- rock-salt TaC (space group Fm-3m), B substituting for C, 1 in 16: GGA-PBE density of states within about 0.4 eV of the Fermi energy 0.324 states/eV per atom
- cubic Zr$_{4}$Co$_{7}$Si$_{6}$ (space group Im$\bar{3}$m): GGA-PBEsol density of states within about 0.4 eV of the Fermi energy 0.386 states/eV per atom, Voigt–Reuss–Hill shear modulus 124.8 GPa, VRH Young's modulus 308.7 GPa, elastic stiffness coefficient c$_{11}$ 324.2 GPa, elastic stiffness coefficient c$_{12}$ 131.3 GPa, elastic stiffness coefficient c$_{44}$ 148.3 GPa
- triclinic Si$_{3}$C (space group P$\bar{1}$), O on the C site, substitution level 1/8: GFN1-xTB (tight binding) density of states within about 0.4 eV of the Fermi energy 0.140 states/eV per atom
- VSe2, Sb substituting for V in a sheet, under +1.6% of biaxial strain in its plane, 1 in 12: LDA (remark: not the ground state) density of states within about 0.4 eV of the Fermi energy 0.636 states/eV per atom, spin polarization near the Fermi level -1.19 %, total spin magnetic moment of the cell 5.634 μB, largest single-site spin moment (m$_{max}$) 0.569 μB
- trigonal ordered HfS$_{0.5}$Se$_{0.5}$Te (space group P3m1): rev-vdW-DF2 density of states within about 0.4 eV of the Fermi energy 0.199 states/eV per atom
- ZrTaC2 (space group R-3m), W substituting for Ta, 25% W: GGA-PBEsol density of states within about 0.4 eV of the Fermi energy 0.296 states/eV per atom
- rhombohedral ordered Zr$_{0.5}$Ti$_{0.5}$N (space group R$\bar{3}$m): GGA-PBE density of states within about 0.4 eV of the Fermi energy 0.378 states/eV per atom
- Cs2TiPS (space group P2/m), Si substituting for P, 1 in 5: GGA-PBE density of states within about 0.4 eV of the Fermi energy 0.610 states/eV per atom, spin polarization near the Fermi level 41.51 %, total spin magnetic moment of the cell 6.036 μB, largest single-site spin moment (m$_{max}$) 0.976 μB
- Ru: GGA-PBEsol density of states within about 0.4 eV of the Fermi energy 0.767 states/eV per atom
- tetragonal Ti$_{2}$CTe$_{2}$ (space group I4/mmm), As on the Te site, substitution level 1/10: LDA density of states within about 0.4 eV of the Fermi energy 0.677 states/eV per atom
- rhombohedral SnSi$_{4}$C$_{3}$Ge$_{2}$ (space group R3m), As on the Ge site (site 1 of 2), substitution level 1/8: r²SCAN density of states within about 0.4 eV of the Fermi energy 0.129 states/eV per atom
- Si7C5Ge2 (space group P1), neutral Si vacancy (site 7 of 7), 28-atom cell: r²SCAN density of states within about 0.4 eV of the Fermi energy 0.130 states/eV per atom